With ωB97M-V//r2SCAN+rVV10 with a CCSD(T) cluster correction, we obtain for the reaction O-H* + butanal → O-(butanal·H)* on methylated amorphous SiO2 with 2.8 Si-CH3/nm² and 1.4 OH/nm² (model of SiOCH) (1.45 nm² cell) (remark: r2SCAN+rVV10 missed its lab check on barriers; one patch of a glass that a learned potential made; the slab may have a lower form) a transition-state energy referenced to the reactants at infinite separation of 1.04 eV.